{"formula": "ZrCu4Cd", "sg": "F-43m", "case": "on the lattice of ZrCu4Zn", "xc": "DFT-PBEsol", "density of states N(E) averaged over approximately E_F ± 0.2 eV [states/eV per atom]": 0.211, "polycrystalline shear modulus in the Voigt-Reuss-Hill approximation [GPa]": 83.41, "Young's modulus (Voigt–Reuss–Hill average) [GPa]": 217.6, "stiffness matrix element C11 [GPa]": 273.6, "stiffness matrix element C12 [GPa]": 141.7, "stiffness matrix element C44 [GPa]": 97.61}